Simulation summary

[r²SCAN] LaC6N9 (space group Cmcm), (011) surface (remark: perhaps lowered by a distortion): surface energy σ = 0.12 J m⁻²
[HSE06] LuBiS3 (space group P2_13): calculated minimum direct energy gap = 2.90 eV
[r²SCAN] Ag9Au17Te (space group Imm2), dilute limit of Te doping: impurity solution enthalpy = 0.88 eV, dopant ΔH_sol at saturation = 1.06 eV, volume change per dopant atom = 10.1 Å^3, dopant–vacancy binding energy = 0.36 eV
[r²SCAN] KZr2AsN2 (space group P-3m1): calculated band-gap energy = 0.00 eV
[r²SCAN] MnSn(100) surface (space group Pnma): surface energy σ = 0.78 J m⁻²
[r²SCAN] BaNi30N6 (space group Cmmm): calculated density = 7.19 g cm⁻³, energy above the convex hull of competing phases = 102 meV/atom, cohesive energy = 4.56 eV atom⁻¹, density of states at the Fermi energy = 0.79 per eV per atom
[r2SCAN+D4] Hg3Bi4 (space group R-3m): calculated density = 10.71 g cm⁻³, density of states at the Fermi energy = 0.245 per eV per atom
[r²SCAN] B2 LuIr(110) surface: surface energy σ = 1.82 J m⁻²
[r2SCAN+rVV10] AgPbBiO2Te (space group P4/nmm): average volume per atom = 20.4 Å³/atom
[r²SCAN] PbHgCd4O4(BO3)2 (space group Pnma): shear modulus G = 36 GPa, modulus of elasticity in tension = 99 GPa
[r²SCAN] YCoAl2 (space group Cmcm): incompressibility = 95 GPa
[r²SCAN] HfPt5Si(111) surface (space group P4/mmm): vacuum work function = 4.99 eV
[r2SCAN+rVV10] titanium diphosphate (space group P-1): net magnetic moment μ = 0.00 μ_B/atom
[r²SCAN] α-zirconium (space group P6_3/mmc): surface energy weighted by Wulff facet area fractions = 1.80 J m⁻², area fraction of the dominant facet family in the Wulff shape = 34 %, flatness of the crystal's equilibrium form = 1, elongation of the equilibrium morphology = 1.06, ECS sphericity = 0.98, ΔEf (5 nm particle) = 0.335 eV atom⁻¹; vs measured: mean surface energy 1.9 J/m² (α (hcp))
[r2SCAN+rVV10] scandium tellurate (space group P321): electron density-of-states effective mass = 0.97 m₀, m*_DOS,h = 11.96 m₀, minimum energy separation to the next conduction band for states near the CBM = 0.32 eV, minimum directional electron effective mass = 0.82 m₀, maximum directional electron effective mass = 1.49 m₀, magnitude of the exchange splitting of the conduction band edge = 0.00 eV
[r²SCAN] FeBe2(0001) surface (space group P3m1) (remark: on the second side of (0001), next to Be and Fe): final-state energy for N2 dissociation onto adjacent sites (r2SCAN) = -1.22 eV
[r²SCAN] Ti19N20 (space group I4/m): formation energy = -1.91 eV atom⁻¹
[r²SCAN] LuSc5WN8(013) surface (space group Immm): surface energy σ = 1.97 J m⁻²
[r²SCAN] KCuGeP2 (space group I-4m2): formation energy = -0.20 eV atom⁻¹
[r2SCAN+rVV10] W2TeSe3 (space group P3m1): formation energy = -0.46 eV atom⁻¹
[r²SCAN] hcp aluminium (space group P6_3/mmc): net magnetic moment μ = 0.00 μ_B/atom
[r²SCAN] Ta3C (space group R-3m): shear modulus G = 53 GPa, modulus of elasticity in tension = 147 GPa
[HSE06] Pb3V2O8 (space group R-3m): calculated minimum direct energy gap = 4.36 eV, calculated band gap in the presence of spin-orbit coupling = 4.01 eV
[r²SCAN] V4SiC3(10-11) surface (space group P6_3/mmc): surface energy σ = 1.99 J m⁻²
[r²SCAN] CaPd9Hg2 (space group I4/mmm): net magnetic moment μ = 0.00 μ_B/atom
[HSE06] EuSb11As12Te35I (space group Cm): calculated band-gap energy = 0.65 eV
[HSE06+D3] Rb2LiGaAs2 (space group Ibam): average volume per atom = 24.9 Å³/atom
[r²SCAN] NaSi6N4 (space group Cc), neutral missing nitrogen atom, N-rich chemical potentials: E_form = 4.43 eV
[derived from HSE06, and from the study of doping limits (r2SCAN+rVV10, against HSE06's band edges)] LiAl5Sb4Te2 (space group C2): energy difference between the n-type and p-type doping limits = 0.54 eV
[r²SCAN] barringerite (diiron phosphide), (10-10) slab: vacuum work function = 4.65 eV
[r²SCAN] Ti2CN (space group Pmma): average volume per atom = 9.8 Å³/atom
[r²SCAN] Fe5Pt2 (space group I4/mmm) (remark: the magnetic order is undecided): net magnetic moment μ = 0.00 μ_B/atom